DFT results

- low-density amorphous structure of InGaZnO4 at 5.53 grams per cubic centimetre, O atom (bonded to 2 In and 1 Ga; 3.93 Å from the defect) at interstitial H (charge -1; as H on metal; nearest metals Ga at 1.6 Å, Zn at 2.0 Å, Ga at 2.6 Å, Zn at 3.1 Å and In at 3.2 Å): LAK on r2SCAN geometries (remark: such values missed their lab check; a learned potential made the glass; usually not the lowest form at this charge) quadrupole coupling C_Q of ¹⁷O 4.58 MHz
- fifth intermediate in the aqueous cleavage of the Si-N bond of Si(NH2)3-NHSiH3 (a cluster model of silicon nitride) by acid hydrolysis with H3O⁺, 3 further explicit waters, etchant at 1 mol/L, associative path; at this point: adduct: B3LYP-D4/C-PCM Si-N distance (bond to the leaving group) 1.936 Å
- an isolated pair of neutral Al and P atoms, lowest electronic state found, relative to the separate atoms: scalar-relativistic PBE0 (remark: not checked against measurements) interaction energy (0.125 Å apart) 9977.2 eV, interaction energy (0.15 Å apart) 7339.7 eV, interaction energy (0.2 Å apart) 4298.1 eV, interaction energy (0.25 Å apart) 2700.8 eV, interaction energy (0.3 Å apart) 1804.6 eV, interaction energy (0.35 Å apart) 1276.0 eV
- α-cristobalite SiO2(101) with 4.9 × 10¹⁴ F atoms/cm², recoil ejection of F from the surface, primary knock-on atom F in the topmost position, 1 F–Si bond to the slab, directed along the normal toward vacuum, 1.63 nm² cell, 0 K: r2SCAN molecular dynamics (remark: not checked against measurements) outward kinetic energy left to the F once it has escaped (estimated after a recoil of 8.315 eV) 0.11 eV, outward kinetic energy left to the F once it has escaped (estimated after a recoil of 10.18 eV) 2.41 eV
- vacuum-separated HfO2 (-111) slab containing 5 cation layers and constructed from the monoclinic structure (space group P21/c), F substituted for O at 2 F per O, 4 O replaced per 44 Å² on each face: r2SCAN+rVV10 (remark: not checked against measurements) spacing between cation layers 1 and 2 (counted from the surface, mean of both faces) 3.308 Å, spacing between cation layers 2 and 3 (counted from the surface, mean of both faces) 3.138 Å
- otherwise Cl-covered Si(001)-2×1, reaction H* + H* → H2(g) (recombinative desorption) at the two atoms of one dimer (Si-H and Ge-H), 2.36 nm² cell: RPBE//r2SCAN+rVV10 (remark: not checked against measurements; other bonds change too; the surface rearranged as it relaxed) reaction energy (to the separated products) 1.39 eV, reaction energy (to the adsorbed products, before desorption) 1.42 eV, desorption energy of the gaseous product -0.03 eV
- hexafluorobutadiene adsorbed on Si(111), with one CH3 on each top Si atom, molecular adsorption, coverage 0.87 nm⁻²: r2SCAN+rVV10 deformation energy of the surface 0.00 eV, deformation energy of the adsorbate 0.01 eV, interaction energy of the deformed adsorbate and surface -0.38 eV, nonlocal dispersion term of the adsorption energy -0.26 eV
- amorphous oxide of In and Zn in the atomic ratio 1:3, O atom (bonded to 1 In and 2 Zn at 1.89 to 2.12 Å), pristine, quenched model 4: HSE06 on r2SCAN geometries (remark: such values missed their lab check; a learned potential made the glass) quadrupole coupling C_Q of ¹⁷O -3.89 MHz
- β-Si3N4, N-site C (C_N), N Wyckoff position 2c (on the triad axis), defect charge: 0, unpaired electrons: 1, 1E20 defects/cc, mean over directions: PBEsol (partly with r2SCAN force constants) + T-matrix and Boltzmann transport (remark: the same calculation in r2SCAN missed its lab check; leaves out scattering by the defect's spin or reorientation; this method makes the pure crystal's conductivity far too high) lattice thermal conductivity at 300 K (with only the defect's mass change) 162 W/(m K), lattice thermal conductivity at 300 K (with only the defect's force-constant change) 138 W/(m K)
- the gas-phase reaction AlEt3(NH3) → AlEt3 + NH3: a collision-limit estimate on PBE0-D3(BJ) (remark: not checked against measurements) log10 of an upper bound on the high-pressure rate constant in s⁻¹ (200 °C) 6.3, log10 of an upper bound on the high-pressure rate constant in s⁻¹ (300 °C) 8.2, log10 of an upper bound on the high-pressure rate constant in s⁻¹ (400 °C) 9.5
- initially unpassivated ruthenium (0001) surface with oxygen adsorbed to an areal density of 1.3 atoms/nm², lateral cell area of 0.76 nm²: rev-vdW-DF2//r2SCAN+rVV10 (remark: r2SCAN+rVV10 missed its lab check on level shifts) work function 5.30 eV, change in work function from the unmodified surface 0.07 eV
- wurtzite AlN with Ga on 16.7% of the cation sites and Lu on 16.7% of the cation sites, stress-free, one quasi-random Al32Ga8Lu8N48 cell: r2SCAN+rVV10 mean Born effective charge of Al (perpendicular to c) 2.60 e, mean Born effective charge of Al (along c) 2.72 e, mean Born effective charge of Ga (perpendicular to c) 2.61 e, mean Born effective charge of Ga (along c) 2.76 e, mean Born effective charge of Lu (perpendicular to c) 2.84 e, mean Born effective charge of Lu (along c) 3.10 e
- NiSi (Pnma, No. 62), Si-site Al (Al_Si): PBEsol + defect scattering theory (remark: not checked against measurements) residual resistivity in the dilute limit (averaged over directions) 1.69 μΩ cm per at.%
- the transition state in the aqueous oxidation of the Si-H bond of Si(SiH3)3-H (a cluster model of silicon) by H2SO5, 3 further explicit waters, etchant at 1 mol/L, its parts already together, one-step oxidation; at this point: Si-O forms, H-O forms, Si-H breaks, O-O breaks and H transfer: ωB97M-V/SMD//B3LYP-D4 (remark: probably too high, as this functional overestimates saddles with a long O-O bond) Si-H Wiberg bond order (bond to the leaving group) 0.65, intrinsic atomic orbital charge on the central Si 0.04 e, intrinsic atomic orbital charge on the leaving H 0.01 e, Si-O Wiberg bond order (forming bond) 0.11
- amorphous oxide of Ga and Zn in the atomic ratio 1:2, O atom (bonded to 2 Ga and 2 Zn at 1.89 to 2.45 Å), pristine, quenched model 1: r2SCAN (remark: such values missed their lab check; a learned potential made the glass) quadrupole coupling C_Q of ¹⁷O 4.31 MHz, field-gradient asymmetry η 0.23
- bare RuAl(110), surface Ru atom (bonded to 6 Al and 4 Ru, and to C and Ga of the adsorbate; 0.2 Å above the adsorbate-free surface's top heavy atom) beside reacted GaMe3 (split into CH3Ga (on Ru), CH3 (on Ru) and CH3 (on Al and Ru)), coverage 1.00 per nm²: r2SCAN ΔSCF on r2SCAN+rVV10 geometries (remark: its lab check passed, but had no case like this; its calibration, in a metal, may not carry over; other products may be lower) core-level Ru 3d5/2 binding energy (from the Fermi level, calibrated to one measured line) 279.00 eV